vdW-DF-cx run on NaSn2Sb2 (space group No. 166) finished: magnetic moment = 0.00 Bohr magnetons per atom
r2SCAN run on Na2InO2F (space group No. 194) finished: magnetic moment = 0.00 Bohr magnetons per atom
r2SCAN run on CuTi3O3 (space group Pm-3m) (remark: the magnetic order is undecided) finished: magnetic moment = 0.06 Bohr magnetons per atom
r²SCAN+rVV10 run on K3AuSe2 (space group No. 167) finished: magnetic moment = 0.00 Bohr magnetons per atom
r²SCAN+rVV10 run on CsCuMgTe2 (space group No. 10) finished: magnetic moment = 0.00 Bohr magnetons per atom
r2SCAN run on SmMgCuAs2 (space group No. 186) (remark: 4f moments left out) finished: magnetic moment = 0.00 Bohr magnetons per atom
r2SCAN run on SrY5As4 (space group No. 166) (remark: the magnetic order is undecided) finished: magnetic moment = 0.03 Bohr magnetons per atom
r²SCAN+rVV10 run on InTeCl (space group P213) finished: magnetic moment = 0.00 Bohr magnetons per atom
r²SCAN+rVV10 run on Lu2Al (space group No. 62) finished: magnetic moment = 0.00 Bohr magnetons per atom
r2SCAN run on GaBr2O4(ClO2) (space group P1) finished: magnetic moment = 0.00 Bohr magnetons per atom
r²SCAN+D4 run on antimonous chloride (space group No. 148) finished: magnetic moment = 0.00 Bohr magnetons per atom
PBEsol run on BaAuSi (space group P-6m2) finished: magnetic moment = 0.00 Bohr magnetons per atom
r²SCAN+rVV10 run on BaPdBi2 (space group No. 63) finished: magnetic moment = 0.00 Bohr magnetons per atom
HSE06 run on CsTaO2F2 (space group No. 123) finished: magnetic moment = 0.00 Bohr magnetons per atom
r2SCAN run on YAgS2 (space group No. 109) finished: magnetic moment = 0.00 Bohr magnetons per atom
r2SCAN run on erbium digermanate (space group No. 12) (remark: 4f moments left out) finished: magnetic moment = 0.00 Bohr magnetons per atom
vdW-DF-cx run on BaCdTe2 (space group Cmc21) finished: magnetic moment = 0.00 Bohr magnetons per atom
r²SCAN+rVV10 run on BaIn2Te4 (space group No. 82) finished: magnetic moment = 0.00 Bohr magnetons per atom
r2SCAN run on HfPd3 (space group No. 221) finished: magnetic moment = 0.00 Bohr magnetons per atom
r²SCAN+rVV10 run on Cs2BiAuBr6 (space group Fm-3m) finished: magnetic moment = 0.00 Bohr magnetons per atom
r²SCAN+D4 run on Al2(CN2)Br4 (space group No. 12) finished: magnetic moment = 0.00 Bohr magnetons per atom
r2SCAN run on MgNiGe (space group No. 62) finished: magnetic moment = 0.00 Bohr magnetons per atom
r²SCAN+rVV10 run on LiCaAs (space group No. 129) finished: magnetic moment = 0.00 Bohr magnetons per atom
r2SCAN run on TaRuAs (space group No. 216) finished: magnetic moment = 0.00 Bohr magnetons per atom